Computed values

We ran DFT (PBE) on Mg4CdSSe4 (space group Imm2) and found that its effective mass of electrons is 0.19 mₑ.
When Ba2HfPbO6 (barium hafnium lead oxide) (space group P4/mmm) is calculated with r2SCAN+SOC, the effective mass of electrons is 0.22 mₑ.
When ordered In1.5Ga0.5O3 (space group R3) is calculated with RPBE, the effective mass of electrons is 0.18 mₑ.
We ran r2SCAN+rVV10 on Mg4Ga2O7 (space group P63/mmc) (at 8 GPa) and found that its effective mass of electrons is 0.33 mₑ.
When a two-dimensional (2D) nanosheet of hafnium trisulphide (HfS3) is calculated with DFT (PBEsol), the effective mass of electrons is 0.40 mₑ.
When In2GaP3 (indium gallium phosphide) (space group Imm2) (uniaxially strained by +1.5% along [100]) is calculated with DFT-LDA, the effective mass of electrons is 0.07 mₑ.
We ran r2SCAN+D3(BJ) on wurtzite copper monochloride (uniaxially strained by +0.8% along [1-100]) and found that its effective mass of electrons is 0.27 mₑ. In experiments on unstrained CuCl (phase not stated), the electron mass is 0.43 m_e (weighted average over directions).
When MgSr2B2O6 (space group C2/m) ((010) plane strained biaxially by -0.75%) is calculated with DFT (PBE), the effective mass of electrons is 0.51 mₑ.
When YSc2InN4 (yttrium scandium indium nitride) (space group I4/mmm) is calculated with DFT (PBEsol), the effective mass of electrons is 0.32 mₑ.
We ran DFT (PBEsol) on AlB4N5 (space group R3m) and found that its effective mass of electrons is 0.50 mₑ.
When ScInAlN3 (space group I4mm) is calculated with DFT-LDA (remark: doubtful), the effective mass of electrons is 0.30 mₑ.
We ran DFT-LDA on beta-silicon(IV) bromide (uniaxially strained by +1.5% along [001]) and found that its effective mass of electrons is 0.67 mₑ.
When CdSnS2 (cadmium tin sulfide) (space group R3m) is calculated with AM05 (remark: doubtful), the effective mass of electrons is 0.65 mₑ.
We ran PBEsol+U on CuSbF4 (space group R-3m) and found that its effective mass of electrons is 1.22 mₑ.
We ran GFN1-xTB (tight binding) on MoW3SSe7 (space group P3m1) ((0001) plane strained biaxially by +2%) and found that its effective mass of electrons is 0.62 mₑ.
When LaYTaNbO8 (space group P2) (+1.5% biaxial strain in the (001) plane, other dimensions held) is calculated with DFT (PBE), the effective mass of electrons is 2.50 mₑ.